{"compound": "Sc2PtZn2", "space_group": "Cmmm", "method": "r2SCAN", "Sc-3d N(E_F) per eV per Sc atom": 0.74, "Pt-5d N(E_F) per eV per Pt atom": 0.26, "Zn-3d N(E_F) per eV per Zn atom": 0.011}